Computed values

| Compound | Symmetry | Theory | Result | experimental value |
|---|---|---|---|---|
| Pd5Sn2 | Pnma | DFT-r2SCAN | shear modulus 45 GPa; modulus of elasticity in tension 124 GPa | - |
| BaIn2Sb4 | Pnma | r2SCAN+rVV10 | formation energy -0.5 eV per atom | - |
| Ba6AgO2 | R-3 | DFT-HSE06 | calculated E_g 0.0 eV | - |
| α-cupric iodate | - | r2SCAN+U | formation energy -0.5 eV per atom | Cu(IO3)2 (phase not stated): formation enthalpy -388 kJ/mol (298.15 K) |